Simulation summary

* lithium vanadium oxide (LiV8O16) (P1, #1): r2SCAN+U crystallographic density Dx 4.64 g/cm³, decomposition energy ΔEd (compound minus competing phases) 39 meV per atom
* lanthanum lutetium oxide (LaLu3O6) (P2_1/m, #11): r2SCAN formation energy per atom -3.78 eV per atom
* manganese niobium sulfide (MnNb2S4) (C2, #5): r2SCAN+rVV10 average volume per atom 19.0 Å³/atom
* PbO2 (Pnma): r2SCAN crystallographic density Dx 10.57 g/cm³, decomposition energy ΔEd (compound minus competing phases) 132 meV per atom, atomisation energy per atom 3.67 eV per atom [observed: PbO2 (P42/mnm): cohesive energy = 3.34 eV per atom (heats of formation); PbO2 (β, P42/mnm): density = 9.375 g/cm³ (single crystal)]
* Hf-Pd compound Hf2Pd (I4/mmm, #139): PBE crystallographic density Dx 13.08 g/cm³, decomposition energy ΔEd (compound minus competing phases) -66 meV per atom, atomisation energy per atom 6.02 eV per atom, DOS at the Fermi level 0.63 per eV per atom
* thallium copper tantalum selenide (Tl2CuTaSe4) (Fddd, #70): HSE06 calculated band gap Eg 2.18 eV
* orthorhombic LuAP: HSE06 calculated band gap Eg 7.74 eV
* lithium molybdenum bromide (Li3MoBr6) (P31m, #157): r2SCAN+D4 average volume per atom 26.8 Å³/atom
* ZnNi2Co2O5 (I4/mmm): r2SCAN+U average volume per atom 9.5 Å³/atom
* barium aluminum sulfide (Ba5Al16S29) (P1, #1): HSEsol average volume per atom 22.6 Å³/atom
* thorium tetrachloride (ThCl4) (I4_1/amd, #141): r2SCAN formation energy per atom -2.51 eV per atom [observed: formation enthalpy = -1193 kJ/mol (298 K)]
* AuTeI (P2_1/c, #14): HSE06 calculated minimum direct band gap 1.47 eV [observed: optical gap = 0.9 eV (approximate value, spectral reflectance)]
* CsHgOF (C2/m, #12): HSE06 average volume per atom 29.1 Å³/atom
* Cs2AgAsI6 (Fm-3m, #225): r2SCAN crystallographic density Dx 4.94 g/cm³, decomposition energy ΔEd (compound minus competing phases) 27 meV per atom, atomisation energy per atom 2.34 eV per atom
* potassium chromium chloride (KCr2Cl5) (P4/mmm, #123): PBE decomposition energy ΔEd (compound minus competing phases) 71 meV per atom
* tantalum nickel carbide (Ta4Ni2C) (Fd-3m, #227): r2SCAN average volume per atom 14.0 Å³/atom